Computed values

| Formula | System | Method | Remark | Reacting Si-O distance at the transition state (shorter of two) [Å] | Reacting Si-O distance at the transition state (longer of two) [Å] | Reacting Hf-O distance at the transition state (shorter of two) [Å] | Reacting Hf-O distance at the transition state (longer of two) [Å] |
|---|---|---|---|---|---|---|---|
| amorphous SiO2 surface bearing 4.1 OH groups per nm² | reaction O-[C4H12NSi]* + HfCp(OMe)3 → O-Hf(C5H5)(OMe)2* + [C4H12NSi]OMe (HfCp(OMe)3 = (cyclopentadienyl)trimethoxohafnium) at a full inhibitor layer of bis(dimethylamino)dimethylsilane (bound by SiMe2(NMe2)2 + H* → SiC4H12N* + C2H7N; 2.1 per nm²), lateral cell area: 1.45 nm² | r2SCAN+rVV10 | an unconfirmed saddle; one patch of a glass that a learned potential made; the slab has a lower form | 1.78 | 2.09 | 2.05 | 2.91 |